Computed values

Task: estimate the DFT-PBE result for a P(S) center in calcium sulphide (R-3m, no. 166) (+1.2% biaxial strain in the (111) plane, 1/16 doping).
Answer: net spin moment of the cell 0.996 μB and largest spin moment on one atom 0.291 μB

Q: What does DFT-PBEsol give for a V(S)^0 center (site 4 of 6) in Mg3CdHg5Zn3S12 (P31m, no. 157) (24-site supercell, all Δμ = 0 relative to the elemental phases)?
A: The formation energy is 1.66 eV.